Simulation summary

Crystal; Case; Theory; Remark; Result
interstitial Cl in the subsurface region of the Al-terminated γ-TiAl (110) surface; indices of the four-atom cell, 1.5 Cl atoms/nm², most stable site up to 2.15 Å deep; rev-vdW-DF2; metastable, as a structure with a displaced host atom lies lower; "lowest of the three Cl normal-mode frequencies in a rigid host 321 cm-1; second lowest of the three Cl normal-mode frequencies in a rigid host 332 cm-1; ν_max(Cl) (highest of 3 modes, fixed host) 343 cm-1"
subsurface interstitial Cl under the Ta(110) surface; 1.6 Cl atoms/nm², most stable site up to 2.15 Å deep; rev-vdW-DF2; a host atom moved far off its site; "lowest of the three Cl normal-mode frequencies in a rigid host 204 cm-1; second lowest of the three Cl normal-mode frequencies in a rigid host 243 cm-1; ν_max(Cl) (highest of 3 modes, fixed host) 399 cm-1"
Cl penetration TS at RhAl(110) (Al/Rh-terminated); 1.3 Cl atoms/nm², between its most stable site on the surface and that 2.15 to 4.3 Å deep; rev-vdW-DF2; the saddle leads to a state with a displaced host atom; "Cl local-mode frequency, lower of two normal to the migration path, host frozen 224 cm-1; ν_⊥(Cl) (higher of two modes perpendicular to the path, fixed host) 343 cm-1"